monoclinic BaPdO$_3$ (010) in C2/m, 8.4 Å film
functional: HSE06 hybrid DFT
ionization energy: 6.1 eV

trigonal Pd$_2$Ag$_7$ (10$\bar{1}$0) in P$\bar{3}$1m, 12.8 Å film
functional: GAM
work function: 4.2 eV

rhombohedral KLi$_6$IrO$_6$ in R$\bar{3}$m
functional: r2SCAN meta-GGA
lattice constant a: 8.151 Å
lattice constant c: 7.108 Å
experiment: a = 8.196, c = 7.1 Å (stuffed α-Li6UO6 type)

A15 Nb$_3$Sn, Cu dopant on a Nb site, 1 in 24
functional: r2SCAN+SOC
density of states within about 0.4 eV of the Fermi level: 0.902 states/eV per atom

tetragonal Hf$_2$TiCrN$_4$ (100) in I$\bar{4}$m2, 10.9 Å film
functional: r2SCAN meta-GGA
remark: doubtful
magnetic moment: 0.3 μB per atom

monoclinic In$_2$Al$_3$GaTe$_5$Se in Cm
functional: HSE06+D3
calculated band gap: 2.1 eV

tetragonal MnPt$_7$ in I4/mmm, neutral Pt vacancy (site 1 of 3), 32-atom cell
functional: PBEsol+DMFT
largest lasting moment of a d shell in the paramagnet: 4.077 μB
largest instantaneous moment of a d shell: 4.162 μB

tetragonal V$_5$B$_2$P in I4/mcm, neutral vanadium on the P site, 32-atom cell
functional: DFT (PBEsol)
density of states within about 0.4 eV of the Fermi level: 0.502 states/eV per atom

orthorhombic HfPt$_3$Pd$_4$ (010) in Immm, 9.9 Å film
functional: DFT (PBEsol)
surface energy: 2.2 J/m²

tetragonal Rb$_2$PdBr$_4$Cl$_2$ (101) in I4/mmm, 5.9 Å film
functional: HSE06 hybrid DFT
calculated smallest direct gap: 2.185 eV

zircon-type YAsO4 in I41/amd
functional: DFT (PBEsol)
mean electronic relative permittivity: 3.648
long-wavelength refractive index (mean over directions): 1.910
birefringence (extraordinary less ordinary index): 0.137

orthorhombic Mg$_2$Co$_4$As$_3$P in Amm2
functional: r2SCAN meta-GGA
density of states within about 0.4 eV of the Fermi level: 0.399 states/eV per atom
spin polarisation near the Fermi level: 14.85 %
largest spin moment on one atom: 0.703 μB

monoclinic Cu$_8$Li$_3$Zn$_3$ in C2/m
functional: DFT (PBEsol)
longitudinal speed of sound in a polycrystal: 4.824 km/s
transverse speed of sound in a polycrystal: 2.516 km/s
elastic Debye temperature: 367.6 K

L12 ZrAl3 in Pm-3m
functional: DFT-LDA
calculated band gap: 0.0 eV
experiment: ZrAl3 (tetragonal, I4/mmm): band gap = 0 eV (a metal, no gap)

tetragonal WO$_3$ in P$\bar{4}$2$_1$m, neutral W vacancy, 32-atom cell
functional: r2SCAN meta-GGA
calculated widest gap near the Fermi level: 1.868 eV
calculated gap between filled and empty levels: 0.205 eV
experiment: WO3 (P21/c): band gap = 2.7 eV (n-type)

monoclinic W$_2$Mo$_3$S$_4$Se$_6$ in Cm, neutral S vacancy (site 1 of 4), 30-atom cell, from the pure elements
functional: r2SCAN+D3(BJ)
formation energy: 3.4 eV